First-principles data

TiIrCoGe (space group I-4m2, #119), +1% uniaxial strain along [001] | SG4 | energy relative to the unstrained cell 0.943 meV/atom | uniaxial stress, positive in tension 2.499 GPa
magnesium germanium diphosphide (space group I-42d, #122), +2% biaxial strain in the (100) plane, other dimensions held | r²SCAN | energy relative to the unstrained cell 8.322 meV/atom | mean in-plane stress, positive in tension 2.900 GPa
ordered GaMo0.5W0.5O4F (space group P-4m2, #115), +0.8% uniaxial strain along [100] | r²SCAN | energy relative to the unstrained cell 0.491 meV/atom | uniaxial stress, positive in tension 1.508 GPa
ordered In0.5Ga0.5S0.25Te0.75 (space group P3m1, #156), +3% biaxial strain in the (0001) plane | LDA | energy relative to the unstrained cell 12.16 meV/atom | mean in-plane stress, positive in tension 2.148 GPa
NaYIn2Br6 (space group R3, #146), +5.4% shear strain between [0001] and [11-20] | PBEsol | energy relative to the unstrained cell 1.893 meV/atom | shear stress 0.329 GPa
Ba2LaNbO6 (space group R-3, #148), +1.6% biaxial strain in the (0001) plane, other dimensions held | r²SCAN | energy relative to the unstrained cell 7.741 meV/atom | mean in-plane stress, positive in tension 4.597 GPa
zinc orthosilicate phase III, +4.5% shear strain between [001] and [010] | r²SCAN+D4 | energy relative to the unstrained cell 3.236 meV/atom | shear stress 1.888 GPa
NiAgCu3 (space group Imm2, #44), -3% biaxial strain in the (001) plane | EAM (force field) | energy relative to the unstrained cell 8.271 meV/atom | mean in-plane stress, positive in tension -3.141 GPa